Simulation summary

crystal & system & functional & remark & stable charge across the gap of Si [e] \\
\hline
SiO2 on Si(001) (model 3) & Si dangling bond (backed by three Si, a centre of the Pb family) with P in place of the Si near the interface, 0.9 Å into the Si from interface 1 & HISS & one site in one model; shallow levels aren't counted & 0.00 \\